Co3Fe2Ni5 (P4/mmm)
functional: GGA-PBE
formation energy: 0.1 eV per atom

HfSi5C6 (R3)
functional: PET-OMAD-S (machine-learned potential)
bulk elastic modulus: 194 GPa

cubic LaAgO3 (lanthanum silver oxide) (Pm-3m)
functional: MACE-MPA-0 (machine-learned potential)
formation energy: -1.6 eV per atom

ScGaP2 (R-3m)
functional: PET-MAD-S 1.6 (machine-learned potential)
volume per atom: 18 Å^3/atom

galaxite (manganese aluminate), on the lattice of MnFe2O4
functional: GGA-PBEsol
largest local spin magnetic moment μ_spin: 4.354 μ_B
experimental value: unstrained MnAl2O4 (spinel, Fd-3m): ordered moment 3.58 μB (for Mn, 4.2 K, tetrahedral site, inversion 0.042, not corrected for inversion, neutron diffraction)

cubic ordered Ba0.5Sr0.5HfO3 (Fm-3m)
functional: WC
min. optical phonon freq. at Γ (imag. as negative): -119.9 cm^-1

monoclinic HfSnSi2O8 (P2), +1% biaxial strain in the (010) plane
functional: r²SCAN
remark: doubtful
direction-averaged hole mass mh (harmonic mean): 2.514 m_e

orthorhombic Ti3VO8 (titanium vanadium oxide) (Cmmm), +2.4% biaxial strain in the (001) plane, other dimensions held
functional: TPSS
remark: doubtful
electronic density of states near the Fermi level (within about 0.4 eV): 0.261 states/eV per atom
spin polarisation in the vicinity of the Fermi level: 92.55 %